Within transition-state theory with Eckart tunneling on r2SCAN-D4//ωB97X-D3(BJ), the metathesis reaction SiH3N(CH3)2 + SiH2I2 → SiH3I + SiH2IN(CH3)2 in the gas phase (remark: not checked against measurements) is found to have a log10 of the rate constant in cm³ molecule⁻¹ s⁻¹ (100 °C, high-pressure limit) of -23.3, a log10 of the rate constant in cm³ molecule⁻¹ s⁻¹ (200 °C, high-pressure limit) of -21.7, a log10 of the rate constant in cm³ molecule⁻¹ s⁻¹ (300 °C, high-pressure limit) of -20.7 and a log10 of the rate constant in cm³ molecule⁻¹ s⁻¹ (400 °C, high-pressure limit) of -19.9.

An O atom (bonded to 4 In; 3.09 Å from the defect) at an O vacancy holding one H (charge -1; as H on metal; the missing O was bonded to 3 In; nearest metals In at 1.8 Å, In at 1.9 Å, In at 2.2 Å, In at 3.5 Å and In at 3.5 Å) in In2O3 with an amorphous structure was studied in DFT-r2SCAN (remark: not checked against measurements; a learned potential made the glass; it may ionize in a larger cell; metals trap two of the electrons, and in HSE06 such forms are almost never as stable as charge +1; without the cell's charged background, about 0.2 eV higher per unit of positive charge; with the core hole its sign may differ), where its initial-state O 1s binding-energy shift (relative to its element's mean in the defect-free film) equals 0.21 eV and its initial-state O 1s binding-energy shift (relative to the same atom without the defect) equals 0.14 eV.